Computed values

Compound	Symmetry	System	Functional	Remark	Result
Cu replacing Al at the coincidence interface between RuAl(110) and Ti(0001)	-	ground-state site, 1 solute atom / 1.26 nm², 10:18 surface-cell match, in-plane rotation 5.3°, strain in Ti -2.2% and -4.2%	r2SCAN meta-GGA	an idealized interface, with no sites tried inside the Ti; a lower structure may exist; a lower, rearranged form isn't counted	shortest Cu–Ru interatomic distance involving the solute 2.57 Å; shortest Cu–Ti interatomic distance involving the solute 2.64 Å; shortest Cu–Al interatomic distance involving the solute 2.94 Å; Hirshfeld magnetic moment of the copper solute 0.00 μ_B; V_Voronoi of the Cu solute 13.9 Å3
beta-Ga2O3	C2/m	Fe on Ga's site next to Zn on Ga's site, charge +2, spin 3, on the Ga site with 4 O at a mean 1.84 Å and the Ga site with 6 O at a mean 2.00 Å, about C1 symmetry, nucleus: O with 2 Ga at 1.82 to 1.96 Å and 1 Fe at 1.98 Å, 1.98 Å from the atom with the most spin	r2SCAN on HSE06 geometries	the ground state is unsure; in a test radical the isotropic part was over 25% off the all-electron value	a_iso(¹⁷O) -15.8 MHz; anisotropic ¹⁷O hyperfine coupling constant b (A∥ = a + 2b) -2.35 MHz
cubic C	Fd-3m, cubic	O–vacancy pair (V(C)–O(C)), overall spin moment 2 μB when the defect charge is 0, 3 μB when it is -1	HISS	the spin is unsure	mass-weighted lattice relaxation ΔQ between the 0 and -1 charge states 1.67 amu^½ Å; max. atomic displacement, 0/-1 0.31 Å
GaAs(100)-(2×2), ending in As-S pairs	-	recoil ejection of AsS from the surface, kick along the outward normal to the group AsS as a whole with ligands that it shared with its neighbours, which has 2 As-Ga and 2 S-Ga bonds to the surface and whose As is outermost, 1.28 nm² cell at 0 K, one trajectory after a recoil of 7.787 eV	r2SCAN molecular dynamics	-	maximum pull-back force F_max(AsS) 4.52 eV/Å; vertical displacement of AsS at maximum force 0.900 Å; outgoing polar angle θ_out of AsS at the point of escape 8 degrees; translational kinetic energy of AsS parallel to the surface at the moment of escape 0.01 eV; kinetic energy of the AsS group about its centre of mass as it comes free 0.01 eV; substrate kinetic energy as AsS escapes from the surface 1.14 eV
reaction MoO2(acac)2* → MoO2(CH3C(O)CC(CH3)O)(acac)* + H* on Mo(110) precovered with 1.1 acac per nm²	-	1.75 nm² cell, acac: acetylacetonate	RPBE//rev-vdW-DF2	the barrier may be far too high, as the path may not begin at the reactant's lowest pose; the search may have missed a lower arrangement of the layer; the clean surface's value is doubtful	transition-state energy relative to that on the clean surface, both referenced to the gas phase 0.38 eV
Si dangling bond (backed by two C and one O) with added H near the interface of SiO2 on 3C-SiC(001)	-	0.8 Å into the 3C-SiC from interface 2	HISS	one site in one model; shallow levels aren't counted; a lower structure may be missing	stable charge across the gap of 3C-SiC 0.00 e
amorphous Ga-Zn oxide (Ga:Zn = 1:2)	-	Ga atom (bonded to 4 O; to 5 O without the defect; 2.37 Å from the defect) at an O vacancy holding one H (charge +1; as H on metal; the missing O was bonded to 2 Ga and 1 Zn; nearest metals Ga at 2.1 Å, Zn at 2.3 Å, Ga at 2.4 Å, Ga at 3.0 Å and Zn at 3.2 Å)	r2SCAN meta-GGA	not checked against measurements; a learned potential made the glass; includes a lasting rearrangement of the glass; without the cell's charged background, about 0.2 eV higher per unit of positive charge; with the core hole its sign may differ	Ga 1s binding energy shift in the initial-state approximation, relative to the Ga mean in the pristine film 0.63 eV; Ga 1s binding energy shift in the initial-state approximation, relative to the same atom without the defect 0.52 eV
an O vacancy near the interface of Al2SiO5 on GaN(0001)	-	1.1 Å into the amorphous Al2SiO5 from interface 2, the N face, (000-1), of GaN against Al2SiO5, total charge 0, reaction: among the atoms of the O vacancy + H2, a step that breaks Al-Si and H-H and forms Al-H, Al-H, Al-H, O-Si and Si-H	r2SCAN+rVV10	one path at one site in one model; not checked against measurements	E_IS − E(site⁰) − E(H2, gas) 0.04 eV; ΔE_FS vs. neutral site + H2(g) -0.15 eV
InAl3P4	P-43m	interstitial Pt, an ordered alloy	DD-RSH-CAM	a lower state may be missing; spin-orbit coupling matters here, and is left out; less sure for a partly filled d or f shell; a charge may not be stable; this method missed its lab check	E(2+/+) - E_VBM 0.14 eV; E_CBM - E(2+/+) 2.41 eV
clean (0001) surface of ruthenium	-	Pt atom (bonded to 4 C, and to 3 Ru of the surface) of intact adsorbed Pt(MeCp)Me3, at a coverage of 0.99/nm²	PBEsol ΔSCF on r2SCAN+rVV10 geometries	not checked against measurements; partly dissociated, with a bond stretched by over 18%; at best metastable, as a reacted form is lower; less sure for a transition metal in a compound	core-level Pt 4f7/2 binding-energy shift (relative to Pt bonded to 8 C in gaseous Pt(MeCp)Me3, after adding the adsorbate-free surface's work function) -1.42 eV
Si2H6(ad) → 2 SiH3(ad) on Si-terminated Mo3Si(110), precovered with 7.4 Br per nm²	-	slab area 1.35 × 10⁻¹⁴ cm² per cell	optB88-vdW//rev-vdW-DF2	the same calculation in rev-vdW-DF2 missed its lab check on clean surfaces' barriers; the layer rearranges into a higher form than its reference, and a lower one may exist; an adsorbed state may be short-lived; the saddle has no imaginary mode on a rigid slab; the saddle is mainly another motion than the bond's breaking	activation energy of the reverse reaction from the separately adsorbed products 2.50 eV
Li substituting for W in amorphous W39Si23N38	-	average over sites	RPBE on r2SCAN geometries	not checked against measurements; a learned potential made the glass	substitutional formation energy referenced to bulk Li and bulk W -0.64 eV